An In atom (bonded to 5 O and 1 H; to 5 O without the defect; 2.08 Å from the defect) at an O vacancy holding two H (charge 0; as two H on metals; the missing O was bonded to 2 Ga and 1 Zn; nearest metals Ga at 1.6 Å, Ga at 2.1 Å, Zn at 2.1 Å, Ga at 3.2 Å and In at 3.5 Å) in amorphous phase of In-Ga-Zn-O with 10:1:1 cation stoichiometry was studied in HSE06 on r2SCAN geometries (remark: such values missed their lab check, which had only other elements; a learned potential made the glass; includes a lasting rearrangement of the glass), where its QCC C_Q for In-115 equals -241 MHz.
A surface N atom (bonded to 3 Ga, and to Sn of the adsorbate; 0.1 Å above the adsorbate-free surface's top heavy atom) beside intact adsorbed Sn(NMe2)4 on pristine GaN (101̄0) facet (surface coverage 1.01 nm⁻²) was studied in r2SCAN on r2SCAN+rVV10 geometries, where its N Bader charge (ground state) equals -1.58 e and its Bader charge on N in the core-hole state, including the charge of the hole equals -1.34 e.
the reaction Al(C2H5)3* → Al(C2H5)2* + C2H5* on Al-terminated RuAl(100) precovered with 2.5 (EtCp) per nm² (slab area 1.61 × 10⁻¹⁴ cm² per cell) was studied in harmonic transition-state theory on RPBE//rev-vdW-DF2 (remark: the barrier may be far too high, as the path may not begin at the reactant's lowest pose; the layer rearranges into a higher form than its reference, and a lower one may exist; the search may have missed a lower arrangement of the layer; any barrier to entering the layer is left out; no saddle, and the path may rise further; may be too fast, as any rise to the separated fragments isn't counted), where its log10(reaction probability per collision from the gas) at 300 °C, site blocking by the layer ignored equals -25.5.
Ta on Ge's site in diamond-cubic Ge [Fd-3m] (charge +1, Ta relaxed off the site, like an interstitial beside a vacancy, no free-carrier scattering, 1e20 defects/cm³) was studied in HSE06 (partly with r2SCAN force constants) + T-matrix and Boltzmann transport (remark: the same calculation in r2SCAN missed its lab check on dopants that give free carriers; from a small supercell, whose images affect the defect strongly), where its κ_lat(200 K) equals 41.6 W/m·K, its κ_lat(400 K) equals 24.5 W/m·K and its κ_lat(600 K) equals 18.0 W/m·K.
Within PBEsol, the band of the bend of OH bonded to Zr (2 modes per cell) at the reacting site before the step Zr-O-H* + Hf(NMe2)4 → Zr-O-Hf(NMe2)3* + HNMe2 (earlier: ZrCl4 binds at O-H and loses Cl as HCl, then H2O replaces the grafted group's Cl with OH, releasing HCl (three times)) on α-cristobalite SiO2(101) with 4.9 single silanols per nm² (1.6 nm² cell) (remark: such values missed their lab check in r2SCAN+rVV10; less sure, as it couples to atoms that were held) is found to have an intensity-weighted band center in the harmonic approximation of 638 cm⁻¹.
one H atom on free-standing graphene with a divacancy rebuilt as three pentagons and three heptagons was studied in RPBE-D3(0) on r2SCAN+rVV10 geometries (remark: r2SCAN+rVV10 missed the one such barrier measured; bonds of the sheet break open; partly strain, at r2SCAN+rVV10's lattice constant), where its penetration barrier through the sheet from the landing site equals 2.81 eV, its energy at the translocation transition state referenced to the gas-phase atom equals 0.32 eV, its energy relative to ½ H₂ at the transition state for passing through equals 2.61 eV and its saddle-point energy for passage through the sheet, relative to the pristine-sheet adatom equals 1.15 eV.
Within HSE06 on r2SCAN geometries, an O atom (bonded to 4 Zn; 2.95 Å from the defect) at an O vacancy (charge +2; the missing O was bonded to 4 Zn; nearest metals Zn at 2.0 Å, Zn at 2.2 Å, Zn at 2.6 Å, Zn at 2.9 Å and Zn at 3.3 Å) in gallium zinc oxide (amorphous, 1 Ga per 5 Zn) (remark: such values missed their lab check; a learned potential made the glass) is found to have a ¹⁷O quadrupole coupling constant (C_Q) of -2.93 MHz.
Within r2SCAN on r2SCAN+rVV10 geometries, a C atom (in C2H5S; bonded to 3 H and C) of reacted EtSH (split into C2H5S (on La) and H (on O)) on clean (0001) surface of hexagonal La₂O₃ (surface coverage 0.83 nm⁻²) (remark: other products may be lower) is found to have a C Bader charge (ground state) of 0.03 e.